Simulation summary

Crystal, Symmetry, System, measured, Method, Remark, Result
V4Pd, #69, under an applied pressure of 12 GPa, -, r²SCAN, -, volume 12.9 Å³/atom
octafluoronaphthalene (C10F8), -, +2.4% strain applied along the [010] axis, -, HISS, "doubtful: the k-points may have missed a band edge, or a crossing of bands", electron effective mass 7.96 m_e
Nb4GaC2, #166, -, -, HSE06, -, calculated band gap 0.00 eV
Al2GeSe, #122, biaxially strained by -1.6% in the (001) plane, -, SevenNet-0 (machine-learned potential), -, "energy relative to the unstrained cell 2.380 meV/atom; mean in-plane stress, positive in tension -1.002 GPa"
RbCr5S8, #12, biaxially strained by +1% in the (001) plane, -, mTASK, -, calculated band gap 0.61 eV
ordered Sn1.25Si0.75Pb, #156, -, -, PET-OMat-S (machine-learned potential), -, formation energy 0.26 eV/atom
Cs2LiCrH6, #164, -, -, mTASK, -, largest spin moment on one atom 3.296 μB
Li3MoO3H3, #146, -, -, PBEsol, -, shear modulus (Hill average) 24.08 GPa; Young's modulus (Hill average) 62.02 GPa; elastic constant C11 105.8 GPa; elastic constant C12 38.90 GPa; elastic constant C13 23.41 GPa
wurtzite gallium(III) arsenide, #186, applied [0001]–[1-100] shear of +3.6%, unstrained GaAs (F-43m): electron mass = 0.065 m_e (Gamma valley), v2-sregTM, -, electron effective mass 0.05 m_e
YScGa2N4, I-4m2, -, -, HSE06, -, formation energy -0.95 eV/atom
Ta8Sn, #139, -, -, HISS, -, density of states within about 0.2 eV of the Fermi level 0.729 states/eV per atom
Ti3RhCo4Ir4, #10, -, -, r²SCAN, -, lattice constant a 5.305 Å; lattice constant b 3.770 Å; lattice constant c 8.417 Å; density 12.95 g/cm³; mean distance to the nearest neighbour 2.598 Å; β of the conventional cell 107.6 °
WAu5, P-62m, -, -, MACE-MPA-0 (machine-learned potential), -, volume 17.3 Å³/atom
BeCd6Te7, #146, in the BeHg6Te7 lattice, -, HSE06, -, calculated band gap 1.80 eV
Ga8P4As3Sb, #156, +2% strain applied along the [11-20] axis, -, PBEsol+D3(BJ), -, calculated band gap 0.00 eV
ZrB2C, #166, -, -, MACE-MPA-0 (machine-learned potential), -, shear modulus (Hill average) 83.52 GPa; Young's modulus (Hill average) 222.4 GPa; elastic constant C11 504.1 GPa; elastic constant C12 201.2 GPa; elastic constant C13 97.25 GPa; elastic constant C33 289.7 GPa
Cu2Co2TeO6, #12, -, -, PBEsol, -, volume 12.6 Å³/atom
Ga4AlInN6, #65, +1.6% strain applied along the [001] axis, -, r²SCAN, -, lowest optical phonon at the zone centre (negative if imaginary) -110.4 cm⁻¹
Au5Li, #189, -, -, PBEsol, -, density of states within about 0.2 eV of the Fermi level 0.283 states/eV per atom; shear modulus (Hill average) 28.32 GPa; Young's modulus (Hill average) 79.54 GPa; elastic constant C11 188.9 GPa; elastic constant C12 139.5 GPa; elastic constant C13 101.1 GPa
Re5Fe, #65, -, -, r²SCAN, -, spin polarisation near the Fermi level -7.76 %; shear modulus (Hill average) 154.8 GPa; Young's modulus (Hill average) 402.1 GPa; Poisson's ratio (Hill average) 0.299; longitudinal speed of sound in a polycrystal 5.301 km/s; transverse speed of sound in a polycrystal 2.839 km/s
MgCd3Te4, Pc, -, -, PBEsol, -, volume 34.1 Å³/atom
TiSnTaS6, #156, -1% strain applied along the [11-20] axis, -, r²SCAN, -, calculated band gap 0.00 eV
ZnCoS2, #115, in the ZnCoSe2 lattice, -, TASK, -, largest spin moment on one atom 2.414 μB
V2CrSi6, #21, -, -, BEEF-vdW, -, density of states within about 0.2 eV of the Fermi level 0.589 states/eV per atom
CuAu-ordered AgInSe2, P-4m2, -, -, PET-OMat-S (machine-learned potential), -, energy relative to the I-42d order 8.874 meV/atom
EuSrTi2O6, #121, under an applied pressure of 4 GPa, -, PBEsol+SOC, -, "density of states within about 0.2 eV of the Fermi level 0.814 states/eV per atom; largest spin moment on one atom 6.383 μB; largest orbital moment on one atom, in size 0.546 μB"
RhNi3Cu4, #139, under an applied pressure of 10 GPa, -, PBEsol+DMFT, -, largest lasting moment of a d shell in the paramagnet 0.341 μB; largest instantaneous moment of a d shell 1.132 μB; mass enhancement of the quasiparticles 1.795
Sr2TaNO3, #71, under an applied pressure of 4 GPa, -, r²SCAN, -, volume 14.4 Å³/atom
Cs2MnFeC6N6, #225, -, -, LDA, -, magnetic moment 0.31 μB/atom
C7H10O5, #4, under an applied pressure of 3 GPa, -, LDA, -, calculated smallest direct gap 4.099 eV
manganese aluminum (MnAl), #221, -0.75% strain applied along the [111] axis, -, WC, -, magnetic moment 0.93 μB/atom
Co5AlCu, #107, -, -, PBEsol, -, density of states within about 0.2 eV of the Fermi level 1.074 states/eV per atom; spin polarisation near the Fermi level -62.78 %; largest spin moment on one atom 1.709 μB